an interstitial Ti solute atom in hydrogen-containing amorphous silicon nitride (SiN:H, 20% H) (averaged over the lowest-energy site in each cell) was studied in PBEsol on r²SCAN geometries (remark: not checked against measurements; the glass is a bond-switching model; inside a band), where its transition level above valence band (+4/+3) equals -0.30 eV.

Within DFT (PBEsol), randomly distributed substitutional Cu on Al sites in Al in Fm-3m (concentration of 25.0 per 100 host sites) is found to have a shortest distance from Cu to the nearest Cu of 2.64 Å, a shortest distance from Cu to the nearest Al of 2.51 Å and a shortest distance from Al to the nearest Al of 2.60 Å.

The reaction Y(Me2amd)2* + F* + H(Me2amd)(g) → Y(Me2amd)3* + HF(g) (Me2amd = N,N'-dimethylacetamidinate) at a top Y atom (originally bonded to 8 F) on YF3(010) (1.66 nm² cell) was studied in r²SCAN+rVV10 (remark: not checked against measurements; a state may be metastable), where its reaction energy of the ligand's uptake equals 2.53 eV.

A Re_Ga center in ordered Ga0.125Al0.875N in Cm (ordered alloy) was studied in r²SCAN with HSE06 band edges (remark: spin-orbit coupling matters here, and is left out; less sure for a partly filled d or f shell; the host's gap may be too narrow), where its transition level above valence band (+2/+1) equals 2.42 eV, its transition level below conduction band (+2/+1) equals 2.81 eV, its transition level above valence band (+1/0) equals 3.24 eV, its transition level below conduction band (+1/0) equals 1.99 eV, its transition level above valence band (0/-1) equals 4.31 eV and its transition level below conduction band (0/-1) equals 0.92 eV.

A Si atom (in C3H9ClSbSiTe; bonded to 3 C and Te) of the adsorbed product of the step O-SbCl2* + Te(SiMe3)2 → O-SbCl(Te(SiMe3))* + SiMe3Cl (earlier: SbCl3 binds at O-H and loses Cl as HCl) on α-cristobalite SiO2(101) with 4.9 single silanols per nm² (coverage 0.61 per nm²) was studied in PBEsol ΔSCF on r²SCAN+rVV10 geometries (remark: its lab check passed, but had no case like this; the product may have lower forms; less sure, as electrons probably drifted into a level that the hole pulls down), where its core-level Si 2p3/2 binding energy (from the vacuum level of the adsorbate-free surface, calibrated to one measured line) equals 105.83 eV and its core-level Si 2p3/2 binding-energy shift (relative to the substrate's own line) equals -2.57 eV.

Within r2SCAN meta-GGA, substitutional Ga on an Hf site near the amorphous HfO2/amorphous In3GaZn2O8 interface (0.1 Å into the amorphous In3GaZn2O8 from interface 1, at a site bonded to 6 O, Fermi level at the VBM of amorphous In3GaZn2O8, against α-Ga and hcp Hf) (remark: one site in one model; not checked against measurements) is found to have a formation energy (charge +1) of 6.32 eV, a formation energy (charge 0) of 6.88 eV and a formation energy (charge -1) of 7.07 eV.

Within DFT-LDA, (Ga, Sb) co-doped anatase TiO2 (1 Ga_Ti + 1 Sb_Ti in 16 f.u.) (lowest-energy arrangement found, stress-free relaxation, space group Pm, anatase axes a ≤ b, mechanically clamped single domain at 0 K) (remark: the same calculation in r2SCAN+rVV10 missed its lab check) is found to have a permittivity between fields of ±1 MV/cm (along b) of 45.4, a polarization induced by 1 MV/cm (along b, in the stiffer sense) of 3.92 μC/cm², an energy density stored at 1 MV/cm (along b, in the stiffer sense) of 1.96 J/cm³, a polarization induced by 1 MV/cm (along b, in the softer sense) of 3.94 μC/cm² and an energy density stored at 1 MV/cm (along b, in the softer sense) of 1.97 J/cm³.

Within LAK on r²SCAN geometries, a Ga atom (bonded to 4 O; to 5 O without the defect; 2.50 Å from the defect) at an O vacancy (charge +2; the missing O was bonded to 1 In and 2 Ga; nearest metals In at 1.9 Å, Ga at 2.5 Å, Ga at 2.6 Å, Ga at 3.0 Å and Ga at 3.3 Å) in non-crystalline In–Ga–Zn oxide with [In]:[Ga]:[Zn] = 2:3:1 (remark: such values missed their lab check; a learned potential made the glass) is found to have a quadrupole coupling C_Q of ⁷¹Ga of 17.6 MHz.

a shorted capacitor of tetragonal (P4mm) PbZr0.5Ti0.5O3 (001) between Co-ended CoAl(001) electrodes (17 cation planes thick, ending in PbO, ordered alloy, CsCl-type CoAl strained to fit the film, abrupt single-domain model) was studied in r²SCAN+rVV10 (remark: this method missed its lab check; sensitive to spin; includes any change in the interface's bonding), where its change in the electron barrier on polarization switching (pointing away from the electrode minus toward it) equals 0.71 eV and its effective screening length equals 0.040 Å.

Within r²SCAN with HSE06 band edges, a Pt_Al center in Al7 B1 N8 in Cm (ordered alloy, 4-fold N-coordinated 4b site, mean host bond length 1.90 Å, optimal growth conditions for incorporation on this site, μ(Pt) = -0.25 eV and μ(Al) = -2.23 eV with respect to the elements) (remark: the host itself is unstable; the chemical potentials are unsure; not checked against measurements) is found to have a formation energy with Fermi level at valence band top (charge +2) of 1.60 eV, a formation energy with Fermi level at valence band top (charge +1) of 2.41 eV, a formation energy with Fermi level at valence band top (charge 0) of 4.58 eV, a formation energy with Fermi level at valence band top (charge -1) of 7.37 eV, a formation energy with Fermi level at valence band top (charge -2) of 10.66 eV and a formation energy with Fermi level in mid gap of 4.58 eV.

Within HSE06 hybrid DFT, a C_O center in bixbyite In2O3 (net magnetization 0 μB (q = +6), 1 μB (q = +5)) (remark: it has rearranged away from the named sites; one charge is never the lowest (negative U); an unsure charge correction; such values missed their lab check) is found to have a relaxation energy (charge +6, from the geometry of charge +5) of 0.60 eV, a Huang Rhys factor (charge +6, from the geometry of charge +5) of 21, an effective phonon energy (charge +6, along the +6/+5 configuration coordinate) of 22 meV and an effective phonon energy (charge +5, along the +6/+5 configuration coordinate) of 13 meV.

the homogeneous gas reaction in which WCl6 and GeH4 swap ligands to yield WHCl5 and GeH3Cl was studied in r²SCAN-D4//ωB97X-D3(BJ) (remark: not checked against measurements; part of the path wasn't followed, so the barrier may be higher), where its activation enthalpy at 298 K (from separated reactants, singlet path) equals 113.6 kJ/mol.

WNi4 in I4/m ((111) top surface, current along [10-1], single crystal with fully diffuse surfaces) was studied in r²SCAN + a Boltzmann size-effect model (remark: not checked against measurements; its bulk resistivity comes from a calculation that missed its lab check), where its thin-film resistivity at 295 K (5 nm thick) equals 44.3 μΩ cm, its thin-film resistivity at 295 K (10 nm thick) equals 36.2 μΩ cm and its thin-film resistivity at 295 K (20 nm thick) equals 32.2 μΩ cm.

Si–Ge bond cleavage in SiH(GeH3)(OH)-GeH3 (a cluster model of SiGe) by NH2O⁻ in aqueous solution (3 extra explicit H2O, [etchant] = 1 M, associative pathway) was studied in ωB97M-V/SMD//B3LYP-D4 (remark: this method missed its lab check), where its Gibbs energy of the reactant complex relative to the separated reactants (25 °C) equals -25.6 kJ/mol, its Gibbs energy of the first transition state relative to the separated reactants (Si-O forms and H transfer, 25 °C) equals 11.6 kJ/mol, its Gibbs energy of the first intermediate relative to the separated reactants (adduct, 25 °C) equals -15.2 kJ/mol, its Gibbs energy of the second transition state relative to the separated reactants (Si-Ge breaks, 25 °C) equals -11.4 kJ/mol, its Gibbs energy of the second intermediate relative to the separated reactants (with the bond broken and a new group on the center, 25 °C) equals -29.9 kJ/mol and its Gibbs energy of the third transition state relative to the separated reactants (H transfer, 25 °C) equals -16.0 kJ/mol.

Within r²SCAN molecular dynamics, a recoil event initiated on the molybdenum sublattice of molybdenum sulfide MoS2 (2H polytype, coordinated by 6 S, 150-atom supercell, T = 0 K, r2SCAN+rVV10 lattice parameters, recoil direction about 3° from [-1010] and 38° from the direction to a bonded neighbor, impact parameter 1.5 Å with the S atom 1.9 Å ahead) is found to have a farthest excursion of the struck atom (after a recoil of 6.91 eV) of 0.77 Å, a farthest excursion of the struck atom (after a recoil of 11.9 eV) of 1.09 Å, a farthest excursion of the struck atom (after a recoil of 17.2 eV) of 1.34 Å, a farthest excursion of the struck atom (after a recoil of 20.6 eV) of 1.48 Å, a farthest excursion of the struck atom (after a recoil of 24.8 eV) of 1.66 Å and a farthest excursion of the struck atom (after a recoil of 29.7 eV) of 2.55 Å.

A Re_Zn center in wurtzite ZnO in P6_3mc (charge +3, spin 1, about C3v symmetry, nucleus: O with 4 Zn at 1.93 to 1.99 Å, 3.99 Å from the atom with the most spin, mean of 6 alike) was studied in HSE06 hybrid DFT, where its principal ¹⁷O hyperfine value (smallest in size) equals -0.91 MHz, its principal ¹⁷O hyperfine value (middle in size) equals -0.99 MHz, its principal ¹⁷O hyperfine value (largest in size) equals -1.89 MHz and its core-polarization part of the isotropic ¹⁷O hyperfine coupling equals 0.15 MHz.